AsTe (Fm$\bar{3}$m) ([001]–[110] shear strain: +2.4%) was studied in v2-sregTM, where its density of states within about 0.2 eV of the Fermi energy equals 0.511 states/eV per atom and its mean Fermi velocity ⟨v$_{F}$⟩ equals 15.22 10⁵ m/s. TaNiSr$_{2}$O$_{6}$ (Fm$\bar{3}$m) was studied in r2SCAN meta-GGA, where its density of states within about 0.2 eV of the Fermi energy equals 0.135 states/eV per atom, its electron spin polarization in an energy window around E$_{F}$ equals 100 % and its maximum local spin moment equals 1.027 Bohr magnetons. CuCaOS (P4/nmm) was studied in r2SCAN meta-GGA (remark: doubtful), where its density of states within about 0.2 eV of the Fermi energy equals 0.934 states/eV per atom. Within optB86b-vdW, Cr$_{3}$C$_{2}$ (chrome carbide) (Cmcm) (+2.4% uniaxial strain parallel to [010]) is found to have a density of states within about 0.2 eV of the Fermi energy of 0.725 states/eV per atom. Within AM05, In$_{5}$Ag$_{2}$ (C2/m) is found to have a density of states within about 0.2 eV of the Fermi energy of 0.399 states/eV per atom. WTe$_{3}$ (Cmcm) (lattice fixed to that of NbTe$_{3}$) was studied in vdW-DF-cx, where its density of states within about 0.2 eV of the Fermi energy equals 0.509 states/eV per atom. Sr2RhCoSi2 (P-4m2) (+3.6% biaxial strain in the (001) plane) was studied in DFT (PBEsol), where its density of states within about 0.2 eV of the Fermi energy equals 0.736 states/eV per atom and its average in-plane stress (tensile positive) equals 4.183 GPa. ordered SrZn$_{2}$Ge$_{0.5}$Si$_{1.5}$ (P$\bar{4}$m2) ((001) plane strained biaxially by -1%) was studied in DFT (PBEsol), where its density of states within about 0.2 eV of the Fermi energy equals 0.181 states/eV per atom, its elastic strain energy equals 1.852 meV/atom and its average in-plane stress (tensile positive) equals -1.579 GPa. Within HSE06 hybrid DFT, AlB2-type yttrium disilicide is found to have a density of states within about 0.2 eV of the Fermi energy of 0.552 states/eV per atom and a mean Fermi velocity ⟨v$_{F}$⟩ of 7.501 10⁵ m/s. CdPd$_{2}$ (C2/m) (lattice fixed to that of Pd$_{2}$In) was studied in r2SCAN meta-GGA, where its density of states within about 0.2 eV of the Fermi energy equals 0.372 states/eV per atom, its G$_{H}$ equals 40.81 GPa, its Hill-averaged Young's modulus equals 110.8 GPa, its Hill-averaged Poisson ratio equals 0.358, its v$_{L}$ (polycrystal) equals 4.107 km s⁻¹ and its transverse wave speed c$_{T}$ in a polycrystalline solid equals 1.933 km s⁻¹. Sn$_{2}$Co$_{4}$Mo$_{3}$ (P$\bar{3}$m1) ([1$\bar{1}$00]–[0001] shear strain: +1.12%) was studied in HSE06 hybrid DFT, where its density of states within about 0.2 eV of the Fermi energy equals 0.379 states/eV per atom, its electron spin polarization in an energy window around E$_{F}$ equals 32.40 %, its maximum local spin moment equals 1.857 Bohr magnetons, its elastic strain energy equals 0.436 meV/atom and its shearing stress (τ) equals 0.858 GPa. Nb8Pd (Fmmm) was studied in r2SCAN+SOC, where its density of states within about 0.2 eV of the Fermi energy equals 0.922 states/eV per atom. Within BEEF-vdW, Co3Si (P63/mmc) (+3% uniaxial strain along [0001]) is found to have a density of states within about 0.2 eV of the Fermi energy of 1.193 states/eV per atom, an elastic strain energy of 11.05 meV/atom and a uniaxial stress (+ tensile, − compressive) of 11.20 GPa. TiAuNiGa (F-43m) (on the lattice of TiPdNiGa) was studied in HSE06 hybrid DFT, where its density of states within about 0.2 eV of the Fermi energy equals 0.354 states/eV per atom and its maximum local spin moment equals 0.001 Bohr magnetons. Within HISS+SOC, Tl$_{3}$K$_{2}$ (I4/mmm) (remark: doubtful) is found to have a density of states within about 0.2 eV of the Fermi energy of 0.103 states/eV per atom. Within optB86b-vdW, InRh$_{2}$Mn (P4/mmm) ((001) plane strained biaxially by +2%) is found to have a density of states within about 0.2 eV of the Fermi energy of 0.739 states/eV per atom, a mean Fermi velocity ⟨v$_{F}$⟩ of 2.273 10⁵ m/s, an electron spin polarization in an energy window around E$_{F}$ of 66.71 %, a maximum local spin moment of 3.578 Bohr magnetons, an elastic strain energy of 7.838 meV/atom and an average in-plane stress (tensile positive) of 3.957 GPa. Within optB88-vdW, A15 SnTa$_{3}$ (8 GPa) is found to have a density of states within about 0.2 eV of the Fermi energy of 1.186 states/eV per atom. Within HSE06 hybrid DFT, Cu$_{3}$Au$_{4}$Pt (Pmmm) (lattice fixed to that of NiAu$_{4}$Cu$_{3}$) is found to have a density of states within about 0.2 eV of the Fermi energy of 0.249 states/eV per atom. Within DFT (PBEsol), Al$_{4}$CoSc$_{2}$Ge$_{2}$ (I4/mmm) ((100) plane strained biaxially by -2.4%) is found to have a density of states within about 0.2 eV of the Fermi energy of 0.273 states/eV per atom, an elastic strain energy of 14.97 meV/atom and an average in-plane stress (tensile positive) of -6.352 GPa. InRhFeHf (F$\bar{4}$3m) was studied in LDA (VWN), where its density of states within about 0.2 eV of the Fermi energy equals 0.249 states/eV per atom and its mean Fermi velocity ⟨v$_{F}$⟩ equals 2.779 10⁵ m/s. CuPt$_{5}$P (P4/mmm) (+1.2% uniaxial strain parallel to [100]) was studied in LAK, where its density of states within about 0.2 eV of the Fermi energy equals 0.716 states/eV per atom. Within vdW-DF-cx, Mo3Rh4Co (Cmm2) is found to have a density of states within about 0.2 eV of the Fermi energy of 1.104 states/eV per atom. GaZn$_{3}$Au$_{4}$Ca$_{2}$ (P$\bar{4}$m2) was studied in DFT-LDA (remark: doubtful), where its density of states within about 0.2 eV of the Fermi energy equals 0.427 states/eV per atom. Within LAK, SnPdAg$_{2}$ (P3m1) is found to have a density of states within about 0.2 eV of the Fermi energy of 0.284 states/eV per atom. Y2CrNiGe4 (Amm2) was studied in DFT-LDA (remark: not the ground state), where its density of states within about 0.2 eV of the Fermi energy equals 0.665 states/eV per atom, its electron spin polarization in an energy window around E$_{F}$ equals -26.82 % and its maximum local spin moment equals 2.380 Bohr magnetons. Mn$_{4}$W (I4/m) was studied in BEEF-vdW, where its density of states within about 0.2 eV of the Fermi energy equals 1.181 states/eV per atom, its electron spin polarization in an energy window around E$_{F}$ equals 46.23 % and its maximum local spin moment equals 1.312 Bohr magnetons. Within AM05, TaAs (P-62m) is found to have a density of states within about 0.2 eV of the Fermi energy of 0.439 states/eV per atom. Within r2SCAN meta-GGA, BiIn$_{5}$Ag$_{2}$Ni$_{2}$ (P3m1) is found to have a density of states within about 0.2 eV of the Fermi energy of 0.455 states/eV per atom. Within MS0, Sc2InS (R-3m) (-3% uniaxial strain along [1-100]) is found to have a density of states within about 0.2 eV of the Fermi energy of 0.471 states/eV per atom and a mean Fermi velocity ⟨v$_{F}$⟩ of 4.325 10⁵ m/s. InAuNb (P6$_{3}$/mmc) (lattice fixed to that of NbAuAl) was studied in HISS, where its density of states within about 0.2 eV of the Fermi energy equals 0.463 states/eV per atom. Within SOGGA11, Ta4W5 (C2/m) (on the lattice of V4W5) is found to have a density of states within about 0.2 eV of the Fermi energy of 0.425 states/eV per atom. Within HSE06 hybrid DFT, Pt (platinum) (R$\bar{3}$m) is found to have a density of states within about 0.2 eV of the Fermi energy of 1.088 states/eV per atom and a mean Fermi velocity ⟨v$_{F}$⟩ of 5.818 10⁵ m/s.